Computed values

rev-vdW-DF2//r2SCAN+rVV10 run on I adsorbed on clean Al(110), coverage 2.2 nm⁻², removal of one surface atom as AlI(g), A = 0.90 nm² per surface cell (remark: not checked against measurements; an upper bound) finished: removal energy (at the easiest site found, with any ligands taken from the surface) = 2.30 eV
r2SCAN+rVV10 run on Si₀.₅Ge₀.₅(100)(2×1) with one H per dimer atom, after H-to-Br exchange of 6.5 H/nm², removal of one surface atom as SiBr(g), A = 1.23 nm² per surface cell (remark: not checked against measurements; an upper bound; one random arrangement of the alloy) finished: removal energy (at the easiest site found, with any ligands taken from the surface) = 5.53 eV
rev-vdW-DF2//r2SCAN+rVV10 run on Ge(100)-p(2×2) + 12.5 H/nm², adsorbed on the bare buckled-dimer surface, removal of one surface atom as GeH3(g), A = 1.28 nm² per surface cell (remark: not checked against measurements; a rebuilt layer, which a real surface needn't reach; an upper bound) finished: removal energy (at the easiest site found, with any ligands taken from the surface) = 2.69 eV
r2SCAN+rVV10 run on F adsorbed on clean Mo(100), coverage 1.3 nm⁻², removal of one surface atom as Mo(g), A = 0.79 nm² per surface cell (remark: not checked against measurements; a rebuilt layer, which a real surface needn't reach; an upper bound; r2SCAN+rVV10's magnetism here may be an artefact) finished: removal energy (at the easiest site found, with any ligands taken from the surface) = 6.44 eV
HSE06//r2SCAN+rVV10 run on Si(100)-p(2×2) + 5.1 H/nm², adsorbed on the bare buckled-dimer surface, removal of one surface atom as SiH(g), A = 1.18 nm² per surface cell (remark: not checked against measurements; an upper bound) finished: removal energy (at the easiest site found, with any ligands taken from the surface) = 6.71 eV
RPBE//r2SCAN+rVV10 run on Cl adsorbed on clean Ir(111), coverage 3.9 nm⁻², removal of one surface atom as Ir(g), A = 0.76 nm² per surface cell (remark: not checked against measurements; an upper bound) finished: removal energy (at the easiest site found, with any ligands taken from the surface) = 6.84 eV
RPBE//r2SCAN+rVV10 run on hydroxylated m-HfO₂(001) (7.6 bridging OH/nm²) after adsorption of 7.6 HF/nm², removal of one surface atom as H2O(g), A = 1.05 nm² per surface cell (remark: not checked against measurements; a rebuilt layer, which a real surface needn't reach; an upper bound) finished: removal energy (at the easiest site found, with any ligands taken from the surface) = 0.12 eV
RPBE//r2SCAN+rVV10 run on reconstruction of the clean β-phase Ga₂O₃ (010) face, after HF adsorption (5.1 molecules nm⁻²), removal of one surface atom as H2O(g), A = 1.37 nm² per surface cell (remark: not checked against measurements; a rebuilt layer, which a real surface needn't reach; an upper bound) finished: removal energy (at the easiest site found, with any ligands taken from the surface) = 1.57 eV
HSE06//r2SCAN+rVV10 run on α-quartz SiO₂(0001) slab with 7.0 HCl adsorbed per nm² of its initially bare, Si–O–Si-bridged face, removal of one surface atom as SiCl4(g), A = 1.44 nm² per surface cell (remark: not checked against measurements; a rebuilt layer, which a real surface needn't reach; an upper bound) finished: removal energy (at the easiest site found, with any ligands taken from the surface) = 2.24 eV
RPBE//r2SCAN+rVV10 run on TiO₂ (anatase) (101) surface, clean before treatment, with O loss of 1.7 atoms/nm² compensated by 2 F per lost O, removal of one surface atom as TiF4(g), A = 1.16 nm² per surface cell (remark: not checked against measurements; an upper bound) finished: removal energy (at the easiest site found, with any ligands taken from the surface) = 2.66 eV
RPBE//r2SCAN+rVV10 run on hydroxylated m-ZrO₂(1̄11) (4.5 bridging OH/nm²) after adsorption of 6.0 HCl/nm², removal of one surface atom as H2O(g), A = 1.33 nm² per surface cell (remark: not checked against measurements; a rebuilt layer, which a real surface needn't reach; an upper bound) finished: removal energy (at the easiest site found, with any ligands taken from the surface) = 0.39 eV
rev-vdW-DF2//r2SCAN+rVV10 run on initially bare Ru(10-10), after adsorbing 13.1 O per nm², removal of one surface atom as RuO3(g), 0.92 nm² cell (remark: not checked against measurements; an upper bound; r2SCAN+rVV10's magnetism here may be an artefact) finished: removal energy (at the easiest site found, with any ligands taken from the surface) = 5.63 eV
rev-vdW-DF2//r2SCAN+rVV10 run on OH-covered am-InGaZnO₄ in a rearranged geometry, with 6.9 × 10¹⁴ OH/cm² replaced by Cl, removal of one surface atom as ZnCl2(g), A = 1.16 nm² per surface cell (remark: not checked against measurements; a rebuilt layer, which a real surface needn't reach; an upper bound; one patch of a glass that a learned potential made) finished: removal energy (at the easiest site found, with any ligands taken from the surface) = 2.79 eV
RPBE//r2SCAN+rVV10 run on O adsorbed on clean W(110), coverage 21.2 nm⁻², removal of one surface atom as WO2(g), A = 0.85 nm² per surface cell (remark: not checked against measurements; a rebuilt layer, which a real surface needn't reach; an upper bound; this coverage is unstable against its neighbours, or a lower structure was missed) finished: removal energy (at the easiest site found, with any ligands taken from the surface) = 4.31 eV
r2SCAN+rVV10 run on NiAl(110) surface carrying 4.3 adsorbed hydrogen atoms per nm², with no adsorbates beforehand, removal of one surface atom as AlH3(g), A = 0.92 nm² per surface cell (remark: not checked against measurements; an upper bound) finished: removal energy (at the easiest site found, with any ligands taken from the surface) = 5.55 eV
rev-vdW-DF2//r2SCAN+rVV10 run on initially bare wurtzite ZnO(10-10), after adsorbing 3.0 HBr per nm², removal of one surface atom as ZnBr2(g), 1.34 nm² cell (remark: not checked against measurements; an upper bound) finished: removal energy (at the easiest site found, with any ligands taken from the surface) = 3.53 eV